Calculations on AlGaTeSSe in Pc (+1.12% shear strain between [100] and [010]) with GLLB-SC yield a directional harmonic mean hole mass ⟨1/m$_{h}$*⟩⁻¹ of 0.581 m_0.